First-principles data

Q: What does r2SCAN give for a-Si–As–Se (48 at.% Si, 22 at.% As and 30 at.% Se) (remark: a learned potential made the glass)?
A: The dielectric constant κ (static) is 10.2.

Task: estimate the r2SCAN result for a-BZnSiAlOx (B:Zn:Si:Al = 50:22:20:8) (remark: a learned potential made the glass).
Answer: dielectric constant κ (static) 5.41

Q: What does r2SCAN give for a-AsSbSe (atomic ratio As:Sb:Se = 50:20:30) (remark: a learned potential made the glass)?
A: The dielectric constant κ (static) is 20.9.

Task: estimate the r2SCAN+D3 result for a-Ge–As–Te (15 at.% Ge, 44 at.% As and 41 at.% Te) (remark: a learned potential made the glass).
Answer: E_form 0.0898 eV atom⁻¹

Task: estimate the r2SCAN+rVV10 result for a-As–Sb–Te–S (10 at.% As, 60 at.% Sb, 9 at.% Te and 21 at.% S) (remark: a learned potential made the glass).
Answer: ρ 5.507 g/cm^3, E 29.5 GPa, mean number of nearest neighbours 2.83, mean bond length 2.746 angstrom and E_form 0.00981 eV atom⁻¹

Q: What does r2SCAN+rVV10 give for amorphous Zn60Ga23Hf17 oxide (remark: a learned potential made the glass)?
A: The ρ is 6.349 g/cm^3, the E is 107 GPa, the mean coordination of the cations is 4.63, the mean bond length is 1.990 angstrom and the E_form is -2.13 eV atom⁻¹.

Task: estimate the r2SCAN with HSE06's shift result for a-SiLaTiOx (Si:La:Ti = 50:29:21) (remark: a learned potential made the glass).
Answer: calculated E_g (Tauc) 4.59 eV and n at 633 nm 1.824

Task: estimate the r2SCAN result for Fe–Ta–B metallic glass (60 at.% Fe, 5 at.% Ta and 35 at.% B) (remark: a learned potential made the glass).
Answer: ρ 7.897 g/cm^3, mean bond length 2.403 angstrom and E_form -0.0647 eV atom⁻¹

Task: estimate the a learned potential result for a-GeS (atomic ratio Ge:S = 20:80).
Answer: ρ 2.258 g/cm^3, number density n 33.85 atoms/nm³ and mean number of nearest neighbours per atom 2.404

Task: estimate the r2SCAN result for a-Si-La-O-N (cation ratio Si:La = 64:36, N/(N+O) = 0.2) (remark: a learned potential made the glass).
Answer: E_form -2.819 eV atom⁻¹

Task: estimate the r2SCAN with HSE06's shift result for amorphous Sb50Te50 (remark: a learned potential made the glass).
Answer: n at 1550 nm 5.247

Task: estimate the r2SCAN+rVV10 result for amorphous Ge11Sb11Se66Te12 (remark: a learned potential made the glass).
Answer: ρ 4.750 g/cm^3, E 17.1 GPa, mean number of nearest neighbours 2.40, mean bond length 2.503 angstrom and E_form -0.0823 eV atom⁻¹

Task: estimate the r2SCAN+rVV10 result for amorphous carbon (ρ = 3.114 g/cm³) (remark: a learned potential made the glass).
Answer: E 743 GPa, mean number of nearest neighbours 3.73, mean bond length 1.534 angstrom, E_form 0.587 eV atom⁻¹ and P 0.37 GPa

Task: estimate the r2SCAN with HSE06's shift result for a-AsSbTe (atomic ratio As:Sb:Te = 50:10:40) (remark: a learned potential made the glass; this method failed a lab check: Tauc gap, between like materials).
Answer: calculated E_g (Tauc) 0.667 eV

Task: estimate the HSE06 result for a-Ga–Ge–Si–S (15 at.% Ga, 40 at.% Ge, 5 at.% Si and 40 at.% S) (remark: a learned potential made the glass).
Answer: calculated band gap excluding tail states 1.85 eV

Q: What does r2SCAN+rVV10 give for a-HfLaTiOx (Hf:La:Ti = 43:39:18) (remark: a learned potential made the glass)?
A: The ρ is 7.215 g/cm^3, the E is 107 GPa, the mean coordination of the cations is 6.47, the mean bond length is 2.253 angstrom and the E_form is -3.71 eV atom⁻¹.

Q: What does r2SCAN give for Co–Fe–Zr–B metallic glass (64 at.% Co, 12 at.% Fe, 9 at.% Zr and 15 at.% B) (remark: a learned potential made the glass)?
A: The ρ is 8.058 g/cm^3, the mean number of nearest neighbours is 12.1, the mean bond length is 2.506 angstrom and the E_form is -0.0298 eV atom⁻¹.

Q: What does r2SCAN with HSE06's shift give for a-As–Sb–Te (50 at.% As, 16 at.% Sb and 34 at.% Te) (remark: a learned potential made the glass)?
A: The n at 1550 nm is 4.559.

Q: What does r2SCAN give for a-ZnGeWOx (Zn:Ge:W = 55:30:15) (remark: a learned potential made the glass)?
A: The dielectric constant κ (static) is 10.8.

Q: What does r2SCAN with HSE06's shift give for amorphous Sb36Ge24Se40 (remark: a learned potential made the glass)?
A: The n at 1550 nm is 4.361.

Task: estimate the r2SCAN result for a-Ge–As–Se–S (37 at.% Ge, 22 at.% As, 30 at.% Se and 11 at.% S) (remark: a learned potential made the glass).
Answer: dielectric constant κ (static) 15.1

Q: What does r2SCAN with HSE06's shift give for amorphous Si59Mg35Y6 oxynitride with 30% N (remark: a learned potential made the glass)?
A: The calculated E_g (Tauc) is 5.01 eV and the n at 633 nm is 1.758.

Q: What does r2SCAN give for amorphous Ni50B35W15 (remark: a learned potential made the glass)?
A: The ρ is 10.35 g/cm^3, the mean number of nearest neighbours is 11.3, the mean bond length is 2.371 angstrom and the E_form is -0.0853 eV atom⁻¹.

Q: What does r2SCAN give for amorphous zirconium titanium oxide (Zr0.7Ti0.3O2) (remark: a learned potential made the glass)?
A: The dielectric constant κ (static) is 25.9.